Simulation summary

According to r2SCAN with HSE06 band edges, interstitial B (B_i) in α-quartz O2Si (growth conditions chosen to minimise the dopant's formation energy, B chemical potential -0.12 eV referenced to the element) (remark: a lower state may be missing; not checked against measurements) has an energy of formation for net charge +1 with the electron chemical potential at the VBM of -0.26 eV, an energy of formation for net charge 0 with the electron chemical potential at the VBM of 4.59 eV, an energy of formation for net charge -1 with the electron chemical potential at the VBM of 9.37 eV, an energy of formation for net charge -2 with the electron chemical potential at the VBM of 16.74 eV and a ΔHf (EF = E_VBM + Eg/2) of 3.64 eV. According to DFT (LDA), AlN (wurtzite), Mg content 25% and Ti content 25% of cation sites (zero pressure, one Al24Mg12Ti12N48 SQS) (remark: the same calculation in HSE06 missed its lab check) has a calculated bandgap (counting any defect levels) of 1.40 eV. According to DFT (LDA), rock-salt MgO with 1 Be for Mg in 16 formula units ((111) film clamped to the lattice of NbN, space group Cm, pseudocubic axes a ≤ b ≤ c, single domain at 0 K and fixed strain) (remark: the same calculation in r2SCAN+rVV10 missed its lab check; r2SCAN+rVV10 misses the rise in permittivity seen in real (Be,Mg)O films) has a smallest principal component of the static permittivity tensor of 11.7, an intermediate principal static dielectric constant of 12.4 and a highest principal value of the static permittivity tensor of 12.7. At the transition-state theory on PBE0-D3(BJ) level, the gas-phase reaction GaMe2(OiPr) + H2O → GaMe2(OH) + iPrOH (remark: not checked against measurements; the saddle lies below the separated products; the reactants first form a complex; the barrier from the reactants' complex may be much higher) shows a log10 of the pseudo-first-order rate coefficient (s⁻¹) at 200 °C under 100 Pa of the co-reactant of 6.2, a log10 of the pseudo-first-order rate coefficient (s⁻¹) at 300 °C under 100 Pa of the co-reactant of 5.5 and a log10 of the pseudo-first-order rate coefficient (s⁻¹) at 400 °C under 100 Pa of the co-reactant of 5.0. According to r2SCAN-D4//ωB97X-D3(BJ), the gas-phase dissociative electron attachment e⁻ + (CH2SiH2)2 → C2H7Si2⁻ (SMILES [CH]1[SiH2]C[SiH2]1) + H (parent molecule: 1,3-disilacyclobutane) (remark: not checked against measurements) has a thermodynamic threshold energy at 0 K of 2.32 eV. At the CCSD(T)//ωB97X-D3(BJ) level, the appearance of Br⁺ from gaseous POBr under electron impact (co-products: PO + 2 e⁻) (remark: not checked against measurements) shows a thermodynamic threshold energy at 0 K of 14.68 eV. At the HSE06 ΔSCF on r2SCAN+rVV10 geometries level, a surface Hf atom (bonded to 3 O and 4 F, and to O of the adsorbate; 2.1 Å below the adsorbate-free surface's top heavy atom) beside intact adsorbed iPrOH on F-terminated m-HfO2(-111) (18.3 F nm⁻²) (surface concentration Γ = 0.76 nm⁻²) (remark: its lab check passed, but had no case like this; the surface is metastable, as it has a lower form; its calibration, in a metal, may not carry over; a bond of the surface opens; less sure for a transition metal in a compound) shows a Hf 4f7/2 core-level binding energy (CLBE, from the surface's pre-adsorption vacuum level, aligned to one measured peak) of 24.92 eV. At the HISS level, the N-for-O substitution in amorphous Ga-Zn oxide with 5 Ga to every 1 Zn (Ga–O bond distances of 1.85, 1.85 and 1.89 Å at this oxygen site before the defect is introduced) (remark: a learned potential made the glass; not checked against measurements, and a related check on crystals missed; one site in one model) shows a reaction energy Er for occupying the vacant O site from ½N2 (charge state going from 0 to -1, electron chemical potential at the CBM, negative if downhill) of -1.34 eV and a reaction energy Er for occupying the vacant O site from ½N2 (charge state going from +2 to -1, electron chemical potential at the CBM, negative if downhill) of -2.24 eV. According to BEEF-vdW on rescaled rev-vdW-DF2 geometries, Ga in place of one Ir atom 2.2 Å below the stepped Ir(211) surface (remark: the same calculation in rev-vdW-DF2 missed its lab check on pure metals) has an energy change on replacing one iridium atom with gallium drawn from gaseous GaH3 less 3/2 H2, the removed atom going to solid iridium of -2.05 eV and a segregation energy E_seg with respect to the same type of site at a depth of 4.6 Å (negative if this site is favoured) of -0.50 eV. According to RPBE//rev-vdW-DF2, Al(CH3)F2* dissociation to AlF2* + CH3* on RuAl(100)-Al has a barrier height from the adsorbed reactant to the transition state of 1.42 eV and an ETS − E(gas-phase reactant) of -0.33 eV. According to scalar-relativistic r2SCAN, a free pair of neutral boron and mercury atoms (lowest-lying state found, taken as positive with the positive pole at Hg) has a μ(R = 1.1 Å) of 0.42 D, a μ(R = 1.2 Å) of 0.81 D, a μ(R = 1.3 Å) of 1.12 D, a μ(R = 1.4 Å) of 1.35 D, a μ(R = 1.5 Å) of 1.52 D and a μ(R = 1.6 Å) of 1.62 D. According to DFT-r2SCAN, a Ga atom (bonded to 5 O; 3.97 Å from the defect) at interstitial H (charge -1; as H on metal; nearest metals In at 1.7 Å, Zn at 1.9 Å, Ga at 2.3 Å, Ga at 2.9 Å and In at 3.3 Å) in amorphous oxide with a metal composition of In:Ga:Zn = 1:3:2 (remark: such values missed their lab check; a learned potential made the glass; usually not the lowest form at this charge) has a ⁷¹Ga C_Q of -7.8 MHz and a ηQ of 0.73. At the LAK on r2SCAN geometries level, an H atom (neighbours Ga at 1.58 Å (which has 3 O), Zn at 1.95 Å (3 O); nearest O at 2.72 and 2.75 Å) at an O vacancy holding one H (charge -1; as H on metal; the missing O was bonded to 2 Ga and 1 Zn; nearest metals Zn at 1.6 Å, Ga at 1.8 Å, Ga at 1.9 Å, Zn at 3.2 Å and In at 3.3 Å) in amorphous-phase InGaZnO4 (remark: such values missed their lab check, which had only other elements; a learned potential made the glass; it may ionize in a larger cell; metals trap two of the electrons, and in HSE06 such forms are almost never as stable as charge +1) shows a quadrupolar coupling C_Q(²H) of 0.084 MHz and a ηQ of 0.10. At the PW6B95-D3(BJ)//ωB97X-D3(BJ) level, the reactant complex of the gas-phase protolysis Al(CH3)3 + (CH3)3CNH2 → Al((CH3)3CNH)(CH3)2 + CH4 (singlet) (remark: not checked against measurements) shows a H(298 K) − ΣH(free reactants, 298 K) of -108.2 kJ mol⁻¹. At the ωB97M-V//r2SCAN+rVV10 level, the reaction Hf* + 4 F* + 4 CH4(g) → Hf(CH3)4(g) + 4 HF(g) at the added Hf atom (originally bonded to 6 F) on HfF4(100) with one added HfF4 unit (surface unit cell of 1.52 nm²) (remark: r2SCAN+rVV10 missed its lab check on which materials etch) shows an overall ΔE per removed atom of 11.74 eV. According to optB88-vdW//rev-vdW-DF2, Ru–ring bond cleavage in adsorbed Ru(cyclo[CCHCHCHCHCH]) on Ru(10-11), giving Ru* and cyclo[CCHCHCHCHCH]* (remark: this method puts whole depositions too far uphill) has a reaction energy with each species adsorbed separately of -0.10 eV. According to DFT-HSE06, Si on Zr's site in monoclinic ZrO2 (P21/c) (net spin 0 μB at charge 0 and 1 μB at charge -1, in a metastable form at charge 0) (remark: such values missed their lab check) has an E_rel (q = 0, from the q = -1 geometry) of 1.98 eV, a S (q = 0, from the q = -1 geometry) of 42, an effective phonon energy ħΩ in charge state 0, along the 0/-1 configuration coordinate of 44 meV and an effective phonon energy ħΩ in charge state -1, along the 0/-1 configuration coordinate of 26 meV. According to RPBE//r2SCAN+rVV10, the reaction benzaldehyde → C7H5O* + H* (by C-H scission) on bare Mo(110) (1.12 nm² cell) (remark: not checked against measurements) has a reaction energy to the adsorbed products relative to the separated reactants (annealed surface) of -2.26 eV. At the r2SCAN+rVV10 level, the reaction PH3(g) → PH2* + H* (dissociative adsorption) at neighbouring atoms of two dimers in one row (bare Ge and bare Ge) on clean Si(001)-(2×1) (surface cell area 2.36 nm²) (remark: the path was followed in a higher electronic state) shows an interatomic distance of the newly created P-Ge bond in the reaction product of 2.33 angstrom and an interatomic distance of the newly created H-Ge bond in the reaction product of 1.53 angstrom. At the r2SCAN+rVV10 level, a pseudomorphic Zn film on Ta(100) (1 ML) shows a work function of 4.60 eV, a minimum interatomic distance between the first monolayer and substrate Ta of 2.75 angstrom, a Bader charge per atom in the first layer of -0.36 e and a surface-layer spin moment per atom, magnitude, from Hirshfeld analysis of 0.00 Bohr magnetons. At the HSE06 ΔSCF on r2SCAN geometries level, interstitial H in wurtzite BeO (P63mc) (charge +1, atom: O with 1 H at 0.96 Å and 3 Be at 1.68 Å, 1.0 Å from the defect) (remark: such values missed their lab check) shows an O 1s core-level shift relative to the perfect crystal of 2.51 eV. According to HISS, a trivalent silicon defect (neighbors: 2 Ge + 1 Si) near the interface of Si-lattice-matched strained Si0.75Ge0.25(001) with a HfO2-on-SiO2 dielectric (0.6 Å into the Si0.75Ge0.25 from interface 4, the lower (001) face of Si0.75Ge0.25 against SiO2, total charge 0, reaction: Si-H + H′2 → Si-H′ + HH′) (remark: one path at one site in one model; the same calculation in HSE06 missed its lab check) has an energy difference between final and initial states, E_f − Ei of 0.00 eV. According to DD-PBE0 on HSE06 geometries, interstitial H neighboring a Zn-site vacancy (H_i–V_Zn) in wurtzite OZn (charge 0, spin 1/2, about C1 symmetry, nucleus: Zn with 4 O at 1.94 to 2.00 Å, 2.0 Å from the atom with the most spin, the lower in isotropic coupling's size of 2 such) (remark: the isotropic part lacks core polarization) has an isotropic part of the zinc-67 hyperfine coupling of -18.0 MHz and a ⁶⁷Zn anisotropic hyperfine constant b (A∥ = a + 2b) of -1.73 MHz. According to LAK on r2SCAN geometries, P6_3mc ZnO with a substitutional Sb_Zn concentration of 5.9×10²⁰ cm⁻³ (1.39% of Zn sites) (regular array of uncharged dopant atoms, r2SCAN-optimized cell of the undoped host, site point group 3m, spin-orbit effects omitted) (remark: the same calculation in HSE06 missed its lab check; another form is close in energy, and other methods may prefer it) has a Fermi level position above the VBM of 2.393 eV, an upward shift of the absorption onset energy of 1.019 eV, an electron optical effective mass of 0.431 m_e and an intraband plasma frequency of 1.37 eV. According to harmonic transition-state theory on rev-vdW-DF2, the reaction Ti(CH3)* → Ti* + CH3* on Si-terminated C49-TiSi2(021) (axes a < c < b) (remark: this method missed its lab check on barriers) has a decadic logarithm of the forward rate coefficient in s⁻¹ at 200 °C of 1.2, a decadic logarithm of the forward rate coefficient in s⁻¹ at 300 °C of 3.2, a decadic logarithm of the forward rate coefficient in s⁻¹ at 400 °C of 4.6 and a log10 kb (s⁻¹ per site, unit coverages) at 300 °C of 0.7. According to DFT-r2SCAN, a Zn atom (neighbours O at 1.90, 1.92 and 1.92 Å; nearest metal In at 2.73 Å; 1.96 Å from the defect) at an O vacancy (charge +1; the missing O was bonded to 2 In and 2 Zn; nearest metals Zn at 2.0 Å, In at 2.0 Å, In at 2.1 Å, Zn at 2.2 Å and Zn at 3.1 Å) in amorphous In-Ga-Zn oxide (In:Ga:Zn = 5:1:6) (remark: not checked against measurements; a learned potential made the glass; it may ionize in a larger cell; the isotropic part lacks core polarization; this form is never the stable one in HSE06) has an isotropic ⁶⁷Zn hyperfine coupling constant of 157 MHz, a smallest-magnitude principal value of the ⁶⁷Zn hyperfine tensor of 147 MHz, a ⁶⁷Zn hyperfine principal value (intermediate in magnitude) of 148 MHz and a ⁶⁷Zn HFC tensor principal value of greatest magnitude of 175 MHz. At the ωB97M-V/C-PCM//B3LYP-D4 level, the Si–C cleavage reaction Si(OH)3–CH3 + 2 HF in water (cluster model of low-k OSG) (associative route in 1 M pre-associated etchant with 3 extra explicit solvent waters) (remark: this method missed its lab check) shows a Gibbs free energy of the reactant complex relative to the separated reactants at 25 °C of 20.8 kJ mol⁻¹, a Gibbs free energy of the first transition state (Si-F bond formation) relative to the separated reactants at 25 °C of 71.7 kJ mol⁻¹, a Gibbs free energy of the intermediate (adduct) relative to the separated reactants at 25 °C of 65.6 kJ mol⁻¹, a G(TS2) − ΣG(isolated reactants) for Si–C breaking with 2 H transfers at 25 °C of 173.6 kJ mol⁻¹ and a ΔG of the product complex vs. separated reactants (25 °C) of -88.2 kJ mol⁻¹. According to DFT-r2SCAN, ZnO (wurtzite), Li content 25% and Sc content 25% of cation sites (zero pressure, one Zn24Li12Sc12O48 SQS) (remark: not checked against measurements) has an electromechanical coupling factor kt² of 34.7 %. According to r2SCAN+rVV10, bis(tert-butylimido)bis(dimethylamido)molybdenum adsorbed on a full inhibitor layer of acetylacetone (enol) (bound by Hacac + NH2* → C5H7O2* + NH3; 3.4 per nm²) on a-Si3N4 slab terminated by NH2 (4.3 nm⁻²) and NH (4.3 nm⁻²) (1.16 nm² surface unit cell) (remark: crowded by its periodic images; one patch of a glass that a learned potential made; the slab has a lower form) has a nearest-neighbour distance from the molecule's H to inhibitor O of 2.44 angstrom, a z(Mo, precursor) − z(top heavy atom, undisturbed layer) of 2.9 angstrom and a Bader net charge of the adsorbate of 0.01 e. According to transition-state theory on rev-vdW-DF2//r2SCAN+rVV10, SiH2I2 adsorbed on a full inhibitor layer of butanethiol (bound by BuSH → C4H9S* + ½ H2; 6.1 per nm²), less one molecule per cell, on bare Cu(111) (1.48 nm² cell) (remark: not checked against measurements; with estimated vibrations) has an Arrhenius Ea for molecular desorption at 400 °C of 0.53 eV, a base-10 logarithm of the rate constant for desorption of the intact molecule in s⁻¹ at 250 °C of 11.8 and a base-10 logarithm of the rate constant for desorption of the intact molecule in s⁻¹ at 400 °C of 12.9. According to ωB97X-D3(BJ), the MoO2I2 + SiH2Cl2 → MoH(O)2I + SiHCl2I TS (ligand exchange, gas phase) (singlet pathway) has a Mo-I distance (breaking bond) of 2.78 angstrom, a Mo–I Mayer BO (bond being broken) of 0.61, a Si-H distance (breaking bond) of 1.91 angstrom, a Si–H Mayer BO (bond being broken) of 0.23, a bond-forming Mo···H distance of 1.75 angstrom and a Mayer bond order of the forming Mo-H bond of 0.65. At the B2GP-PLYP-D3(BJ)//ωB97X-D3(BJ) level, the appearance of Br⁺ from gaseous CBr2I2 under electron impact (co-products: CBrI2 + 2 e⁻) (remark: this method's mean absolute error is over its lab check's limit) shows a thermodynamic threshold energy at 0 K of 13.89 eV.